SnWS$_{2}$Se$_{2}$ in #156 by rev-vdW-DF2 -> E$_{f}$ -0.31 eV atom⁻¹
Ti$_{3}$Pb$_{3}$S$_{2}$O$_{2}$ in #5 by PBE -> crystal density 7.093 g/cm³, average nearest-neighbor distance 2.303 Å, cell parameter a 9.790 Å, lattice constant b 7.020 Å, c 6.644 Å, cell angle beta (conventional cell) 118.0 deg
CoCl2, sheet, +1.5% uniaxial strain along a shortest lattice vector, other dimensions held by SevenNet-0 (machine-learned potential) -> strain energy per atom 1.002 meV/atom, σ$_{2D}$ (uniaxial, tensile positive) 0.590 N/m
In$_{2}$SeS in #187 by r2SCAN+rVV10 -> volume per atom 28.0 Å³ per atom
Sc$_{3}$Ga$_{2}$Al$_{3}$N$_{8}$ in #8 by r2SCAN -> conduction-band effective mass 0.70 m_0
TiTaN$_{2}$O in #69 by optB88-vdW -> volume per atom 11.6 Å³ per atom
TiNbRu$_{4}$Al$_{2}$ in #123, (001) biaxial strain, ε = -1% by r2SCAN -> ε$_{zz}$ (z normal to the (001) plane) 0.821 %
BNO$_{4}$ in #82 by PBEsol (remark: without LO-TO splitting) -> highest phonon wavenumber at q = 0 (without LO–TO splitting) 974 cm⁻¹